When an ordered alloy with Al substituting for 1 of 8 Ga atoms in GaAs in F-43m (Ga7AlAs8 (F-43m), uncharged cell, pure shear stress on (111) along [11-2], other stresses zero) is calculated with DFT (r2SCAN), the distance between the Ga-As neighbours that the load stretches most (at 0% shear strain) is 2.457 Å, the distance between the Ga-As neighbours that the load stretches most (at 1.4% shear strain) is 2.457 Å, the distance between the Ga-As neighbours that the load stretches most (at 3.5% shear strain) is 2.459 Å, the distance between the Ga-As neighbours that the load stretches most (at 7% shear strain) is 2.463 Å, the distance between the Ga-As neighbours that the load stretches most (at 10.5% shear strain) is 2.468 Å and the distance between the Ga-As neighbours that the load stretches most (at 14% shear strain) is 2.477 Å.